Calculated properties

gas-phase reaction Ni(tmeda)Cl<sub>2</sub> + AlH<sub>3</sub> → NiH(tmeda)Cl + AlH<sub>2</sub>Cl, tmeda: tetramethylethylenediamine
functional: ωB97X-D3(BJ)
Al-Cl distance (new bond in the second product): 2.10 Å
Al-Cl Mayer bond order (new bond in the second product): 1.18
Hirshfeld charge on the Al in the second product: 0.52 e

the product complex of the gas-phase ligand exchange BCl3 + Al(CH3)3 → BCl2CH3 + Al(CH3)2Cl, singlet
functional: ωB97X-D3(BJ)
Al-Cl distance (bond that the reaction forms): 2.30 Å
Al-Cl Mayer bond order (bond that the reaction forms): 0.62

product complex of the gas-phase ligand exchange AlCl3 + Al(N(CH3)2)3 → Al(N(CH3)2)Cl2 + Al(N(CH3)2)2Cl, spin-zero state
functional: ωB97X-D3(BJ)
Al-Cl distance (bond that the reaction breaks): 4.36 Å
Al-Cl Mayer bond order (bond that the reaction breaks): 0.00
Al-N distance (bond that the reaction breaks): 1.96 Å
Al-N Mayer bond order (bond that the reaction breaks): 0.67
Al-N distance (bond that the reaction forms): 1.92 Å
Al-N Mayer bond order (bond that the reaction forms): 0.72

insertion reaction Al(CH<sub>3</sub>)<sub>2</sub>Cl + SiF<sub>2</sub> → Al(SiClF<sub>2</sub>)(CH<sub>3</sub>)<sub>2</sub> in the gas phase
functional: ωB97X-D3(BJ)
Al-Cl distance (reacting bond in the first reactant): 2.11 Å
Al-Cl Mayer bond order (reacting bond in the first reactant): 1.14
Hirshfeld charge on the Al in the first reactant: 0.58 e

the product complex of the gas-phase ligand exchange WCl6 + AlI3 → WCl5I + AlClI2, singlet
functional: ωB97X-D3(BJ)
Al-Cl distance (bond that the reaction forms): 2.11 Å
Al-Cl Mayer bond order (bond that the reaction forms): 1.12

product complex for the gas-phase ligand-exchange reaction TaCl<sub>5</sub> + AlI<sub>3</sub> → TaCl<sub>4</sub>I + AlClI<sub>2</sub>, spin-zero state
functional: ωB97X-D3(BJ)
Al-Cl distance (bond that the reaction forms): 2.23 Å
Al-Cl Mayer bond order (bond that the reaction forms): 0.73

gaseous AlCl2(OiPr)⁺, doublet, cation of: dichloro(isopropoxo)aluminium
functional: ωB97X-D3(BJ)
Al-Cl distance (center to ligand): 2.028 Å
Al-O distance: 1.803 Å
Cl-Al-Cl angle: 136 degrees
smallest Cl-Al-O angle: 111 degrees
largest Cl-Al-O angle: 113 degrees

transition state of the gas-phase ligand exchange TaCl5 + Al(N(CH3)2)3 → Ta(N(CH3)2)Cl4 + Al(N(CH3)2)2Cl, singlet pathway, elementary step 2 of 2
functional: ωB97X-D3(BJ)
Al-Cl distance (bond that the reaction forms): 2.33 Å
Al-Cl Mayer bond order (bond that the reaction forms): 0.59

gaseous AlCl2(NEt2)⁻, doublet, anion of: dichloro(diethylamido)aluminium
functional: ωB97X-D3(BJ)
Al-Cl distance (center to ligand): 2.213 Å
Al-N distance: 1.832 Å
Cl-Al-Cl angle: 109 degrees
Cl-Al-N angle: 107 degrees

intermediate minimum on the potential energy surface for the gas-phase ligand exchange IrCl₃ + Al(CH₃)₃ → Ir(CH₃)Cl₂ + Al(CH₃)₂Cl, triplet, with both the old and the new bonds, off the path
functional: ωB97X-D3(BJ)
Al-Cl distance (bond that the reaction forms): 2.26 Å
Al-Cl Mayer bond order (bond that the reaction forms): 0.71

product complex of the vapor-phase ligand redistribution RhCl₃ + Al(CH₃)₃ → Rh(CH₃)Cl₂ + Al(CH₃)₂Cl, spin-zero state
functional: ωB97X-D3(BJ)
Al-Cl distance (bond that the reaction forms): 2.11 Å
Al-Cl Mayer bond order (bond that the reaction forms): 1.16

the reactant complex of the gas-phase ligand exchange CuCl + Al(N(CH3)2)3 → Cu(N(CH3)2) + Al(N(CH3)2)2Cl, singlet
functional: ωB97X-D3(BJ)
Al-Cl distance (bond that the reaction forms): 4.21 Å
Al-Cl Mayer bond order (bond that the reaction forms): 0.02

the reactant complex of the gas-phase abstraction AlCl3 + CH3 → AlCl2 + CH3Cl, doublet
functional: ωB97X-D3(BJ)
Al-Cl distance (bond that the reaction breaks): 2.09 Å
Al-Cl Mayer bond order (bond that the reaction breaks): 1.20
C-Cl distance (bond that the reaction forms): 3.34 Å
C-Cl Mayer bond order (bond that the reaction forms): 0.00

association complex formed by AlCl₃ and AlH(CH₃)₂ in the gas phase before they exchange ligands to yield AlHCl₂ and Al(CH₃)₂Cl, spin-zero state
functional: ωB97X-D3(BJ)
Al-Cl distance (bond that the reaction breaks): 2.24 Å
Al-Cl Mayer bond order (bond that the reaction breaks): 0.73
Al-H distance (bond that the reaction breaks): 1.57 Å
Al-H Mayer bond order (bond that the reaction breaks): 0.96
Al-H distance (bond that the reaction forms): 3.87 Å
Al-H Mayer bond order (bond that the reaction forms): 0.00

intermediate minimum on the potential energy surface for the gas-phase ligand exchange AlCl₃ + AlH₃ → AlHCl₂ + AlH₂Cl, in the singlet state, with the new bonds and those yet to be cleaved
functional: ωB97X-D3(BJ)
Al-Cl distance (bond that the reaction forms): 2.31 Å
Al-Cl Mayer bond order (bond that the reaction forms): 0.61

transition state of the gas-phase ligand metathesis of GeCl<sub>4</sub> with Al(CH<sub>3</sub>)<sub>3</sub> yielding GeCl<sub>3</sub>CH<sub>3</sub> and Al(CH<sub>3</sub>)<sub>2</sub>Cl, singlet reaction channel
functional: ωB97X-D3(BJ)
Al-Cl distance (forming bond): 2.37 Å
Al-Cl Mayer bond order (forming bond): 0.48

gaseous AlCl2(NH2), name: amidodichloroaluminium
functional: ωB97X-D3(BJ)
Al-Cl distance (center to ligand): 2.080 Å
Al-N distance: 1.750 Å
Cl-Al-Cl angle: 119 degrees
Cl-Al-N angle: 120 degrees

gaseous AlCl(NH3)⁺, doublet, cation of: amminechloroaluminium
functional: ωB97X-D3(BJ)
Al-Cl distance: 2.054 Å
Al-N distance: 2.008 Å
Cl-Al-N angle: 105 degrees

product complex for the gas-phase ligand-exchange reaction Al(CH<sub>3</sub>)<sub>2</sub>Cl + Si<sub>2</sub>H<sub>6</sub> → AlH(CH<sub>3</sub>)<sub>2</sub> + SiH<sub>3</sub>SiH<sub>2</sub>Cl, spin-zero state
functional: ωB97X-D3(BJ)
Al-Cl distance (bond that the reaction breaks): 2.51 Å
Al-Cl Mayer bond order (bond that the reaction breaks): 0.34
Si-H distance (bond that the reaction breaks): 2.63 Å
Si-H Mayer bond order (bond that the reaction breaks): 0.05
Al-H distance (bond that the reaction forms): 1.61 Å
Al-H Mayer bond order (bond that the reaction forms): 0.82

product complex for the gas-phase ligand-exchange reaction SiCl<sub>4</sub> + Al(C<sub>2</sub>H<sub>5</sub>)<sub>3</sub> → SiCl<sub>3</sub>CH<sub>2</sub>CH<sub>3</sub> + Al(C<sub>2</sub>H<sub>5</sub>)<sub>2</sub>Cl, spin-zero state
functional: ωB97X-D3(BJ)
Al-Cl distance (bond that the reaction forms): 2.14 Å
Al-Cl Mayer bond order (bond that the reaction forms): 1.03

the gas-phase ligand exchange AlF3 + TiCl4 → AlClF2 + TiCl3F
functional: ωB97X-D3(BJ)
Al-Cl distance (new bond in the first product): 2.06 Å
Al-Cl Mayer bond order (new bond in the first product): 1.27
Hirshfeld charge on the Al in the first product: 0.75 e
Ti-F distance (new bond in the second product): 1.73 Å
Ti-F Mayer bond order (new bond in the second product): 1.03
Hirshfeld charge on the Ti in the second product: 0.52 e

gaseous AlCl(NH3)⁻, doublet, in loosely held pieces, anion of: amminechloroaluminium
functional: ωB97X-D3(BJ)
remark: the ion is at best metastable
Al-Cl distance: 2.296 Å
Al-N distance: 3.326 Å

bimolecular gas-phase exchange ScCl<sub>3</sub> + Al(CH<sub>3</sub>)<sub>3</sub> → Sc(CH<sub>3</sub>)Cl<sub>2</sub> + Al(CH<sub>3</sub>)<sub>2</sub>Cl
functional: ωB97X-D3(BJ)
Al-Cl distance (new bond in the second product): 2.11 Å
Al-Cl Mayer bond order (new bond in the second product): 1.14
Hirshfeld charge on the Al in the second product: 0.58 e

association complex formed by PtCl₂(CO)₂ and Al(CH₃)₃ in the gas phase before they exchange ligands to yield Pt(CH₃)Cl(CO)₂ and Al(CH₃)₂Cl, spin-zero state
functional: ωB97X-D3(BJ)
Al-Cl distance (bond that the reaction forms): 2.50 Å
Al-Cl Mayer bond order (bond that the reaction forms): 0.37